α-AlF$_3$(01$\bar{1}$2) plus one AlF$_3$ unit, reaction Al* + 3 F* + Hhfac(g) → AlF2(hfac)(g) + HF(g) at the added Al atom (originally bonded to 5 F), periodic surface cell, 1.92 nm² in area by HSE06-D3(BJ)//r²SCAN+rVV10 (remark: r2SCAN+rVV10 missed its lab check on which materials etch) => overall reaction energy per removed atom 2.26 eV
amorphous Al$_2$O$_3$ (7.2 F nm⁻²), reaction Al* + 3 F* + HCl(g) → Al vacancy + AlF2Cl(g) + HF(g) at a top Al atom (originally bonded to 2 O and 2 F), periodic surface cell, 1.11 nm² in area by HSE06-D3(BJ)//r²SCAN+rVV10 (remark: r2SCAN+rVV10 missed its lab check on which materials etch; one patch of a glass that a learned potential made; the surface is metastable, as it has a lower form) => overall reaction energy per removed atom 3.37 eV
amorphous HfO2 with 6.7 F per nm², reaction Hf* + 4 F* + 4 HNMe2(g) → Hf vacancy + Hf(NMe2)4(g) + 4 HF(g) at a top Hf atom (originally bonded to 5 F and 1 O), 1.19 nm² cell by ωB97M-V//r²SCAN+rVV10 (remark: r2SCAN+rVV10 missed its lab check on which materials etch; one patch of a glass that a learned potential made; the surface is metastable, as it has a lower form) => overall reaction energy per removed atom 9.21 eV
(100)-oriented β-ZrF$_4$ surface, reaction Zr* + 4 F* + 2 HCOOH(g) → Zr vacancy + ZrF2(HCOO)2(g) + 2 HF(g) at a top Zr atom (originally bonded to 6 F), periodic surface cell, 1.54 nm² in area by rev-vdW-DF2//r²SCAN+rVV10 (remark: r2SCAN+rVV10 missed its lab check on which materials etch) => overall reaction energy per removed atom 3.09 eV
bulk solid HfF$_4$ in C2/c, etch reaction HfF4(s) + 3 CH3COOH(g) → HfF(CH3COO)3(g) + 3 HF(g) by HSE06-D3(BJ)//r²SCAN+rVV10 (remark: only r2SCAN+rVV10 has a lab check's verdict) => overall reaction energy per removed atom 2.55 eV